Computed values

A randomly mixed alloy of PbSe<sub>0.244</sub>S<sub>0.756</sub> (space group Fm-3m) was studied in r²SCAN+rVV10, where its formation energy equals -0.67 eV/atom.

Within r2SCAN, a (001) slab of WAl<sub>4</sub> (space group Cm) (2 Al termination above Al) is found to have a work function of 4.11 eV.

Vanadium (V, which isn't a vacancy) on Si's site next to interstitial C in 4H-SiC (space group P63mc) was studied in r2SCAN (remark: at or just beyond a band edge in HSE06), where its transition level above valence band (-1/-2) equals 3.00 eV.

Within HSE06, a (010) slab of CaMgB<sub>14</sub> (space group Imma) (half a layer of CaMg termination above B, from the bulk band edges) is found to have an electron affinity of 2.46 eV.

Within r2SCAN, a (010) slab of Cu<sub>2</sub>ZnSiTe<sub>3</sub>S (space group Cm) (Te termination above Cu) is found to have a surface energy of 0.49 J/m2.

Within HSE06, a (110) slab of tolovkite (IrSbS) (S termination above Ir, from the bulk band edges) is found to have an ionization potential of 5.62 eV.

S on O's site in MgO2 (space group Pa-3) was studied in r²SCAN with HSE06 band edges (remark: further charges may be stable), where its unpaired electrons (charge +1) equals 1 and its unpaired electrons (charge 0) equals 0.00.

Within r2SCAN, Vac<sub>Al</sub><sup>0</sup> in AlTi<sub>4</sub>N<sub>3</sub> MAX phase (Al-rich) is found to have a unrelaxed formation energy of 3.49 eV and a change of net moment of 0.0 μB.